Within r2SCAN+rVV10, Sn2CuSb3 (space group No. 119) is found to have a density of 5.84 g/cm³, an energy above competing phases of 98 meV/atom, a cohesive energy of 3.15 eV/atom and a states at Fermi level of 0.12 per eV per atom.
ZnCdMg2Se4 (space group No. 121) was studied in r2SCAN, where its density equals 4.35 g/cm³, its energy above competing phases equals 9 meV/atom and its cohesive energy equals 3.14 eV/atom.
Zr3Zn3N (space group Fd-3m) was studied in PBEsol, where its density equals 7.47 g/cm³, its energy above competing phases equals -41 meV/atom and its states at Fermi level equals 0.68 per eV per atom.
La2SiN3 (space group Cmce) was studied in r2SCAN, where its density equals 6.44 g/cm³, its energy above competing phases equals 35 meV/atom, its cohesive energy equals 5.99 eV/atom and its states at Fermi level equals 0.31 per eV per atom.
Zn8Mn (space group No. 139) was studied in r2SCAN, where its density equals 7.58 g/cm³, its energy above competing phases equals 24 meV/atom, its cohesive energy equals 1.69 eV/atom and its states at Fermi level equals 0.29 per eV per atom.
SnCdP2 chalcopyrite was studied in r2SCAN+rVV10, where its density equals 4.82 g/cm³, its energy above competing phases equals -31 meV/atom and its cohesive energy equals 3.14 eV/atom. Measurements on SnCdP2 (I-42d) find a density of 4.86 g/cm³ (chalcopyrite, from lattice constants).
PbNi6La12 (space group No. 204) was studied in r2SCAN+rVV10, where its density equals 7.01 g/cm³, its energy above competing phases equals -7 meV/atom, its cohesive energy equals 4.68 eV/atom and its states at Fermi level equals 1.09 per eV per atom.
Within r2SCAN, Hf4C3 (space group R-3m) is found to have a density of 12.51 g/cm³, an energy above competing phases of 36 meV/atom, a cohesive energy of 7.85 eV/atom and a states at Fermi level of 0.37 per eV per atom.
Cu2Ni (space group No. 164) was studied in PBEsol, where its density equals 9.42 g/cm³, its energy above competing phases equals 1 meV/atom and its states at Fermi level equals 0.62 per eV per atom.
CuY3O6 (space group No. 2) was studied in r2SCAN+U, where its density equals 5.50 g/cm³ and its energy above competing phases equals 34 meV/atom.
Within PBEsol, HgY4S2 (space group No. 63) is found to have a density of 6.17 g/cm³, an energy above competing phases of 0 meV/atom and a states at Fermi level of 0.72 per eV per atom.
Ir2Y4NCl (space group No. 166) (no spin) was studied in r2SCAN+D4, where its density equals 7.74 g/cm³ and its states at Fermi level equals 0.52 per eV per atom.